Ba3TeO6 in P21/c, temperature: 1200, phases: crystal by DFT-r2SCAN -> crystal volume V at T = 1200 K from ab initio MD 17.59 Å^3/atom